rev-vdW-DF2+U run on FeBi2TiO6 (R3, #146) finished: largest atomic spin magnetic moment = 3.704 μB
RS-DDH run on CrNa3O8 (I-42m, #121) finished: largest atomic spin magnetic moment = 1.437 μB